## Ta diffusion along the (21-31) twin boundary in hcp Ru
RPBE results
remark: the same calculation in r2SCAN missed its lab check; may depend on the cell's width
activation energy in the easiest direction minus the bulk's: -1.63 eV
activation energy in the easiest direction minus the bulk's, plus the segregation energy: -2.17 eV

## self-diffusion along the Σ9 (114)[1-10] symmetric tilt GB in fcc Au
r²SCAN results
remark: this method missed its lab check; may depend on the cell's width
activation energy in the easiest direction minus the bulk's: -0.34 eV